Calculated properties

* gaseous WCp(NO), name: (cyclopentadienyl)(nitrosyl)tungsten: ωB97X-D3(BJ) (remark: a ground state's spin is unsure) net Hirshfeld charge on the W atom 0.32 e, Hirshfeld (stockholder) charge of coordinated cyclopentadienyl 0.04 e, Hirshfeld charge on the nitrosyl ligand -0.35 e, W Hirshfeld spin population 2.03, Cp spin population (Hirshfeld) 0.29, Hirshfeld spin population on the nitrosyl ligand -0.31
* an isolated pair of neutral Mg and Al atoms, lowest electronic state found, head-on collision, by centre-of-mass energy: scalar-relativistic Hartree-Fock (remark: not checked against measurements) closest-approach distance at 1 eV 2.267 angstrom, closest-approach distance at 3 eV 1.930 angstrom, closest-approach distance at 10 eV 1.503 angstrom, closest-approach distance at 30 eV 1.109 angstrom, closest-approach distance at 100 eV 0.803 angstrom, closest-approach distance at 300 eV 0.590 angstrom